r2SCAN gives a neutral In vacancy in ZrAuIn (space group F-43m) (In-rich) a formation enthalpy of 3.87 eV.
r2SCAN predicts that Hf3CrC3 (space group Cm, no. 8) has a shear modulus of elasticity of 135 GPa and a Young's modulus of elasticity of 324 GPa.